Computed values

formula  space group  method  result
C9H13N4NdO9  P-1, triclinic  r2SCAN+rVV10  C11 39.3 GPa; C12 28.0 GPa; C13 26.6 GPa; C22 82.6 GPa; C23 24.0 GPa; C33 73.0 GPa
RbBa2NpS5  Immm, orthorhombic  HSE  calculated lowest direct bandgap 1.49 eV
La2Ir3AgSn4  P-4m2  r²SCAN  Fermi-level DOS including spin-orbit effects 0.54 per eV per atom
VO(H2PO2)2·H2O  C2/c, monoclinic  HSE  calculated lowest direct bandgap 4.29 eV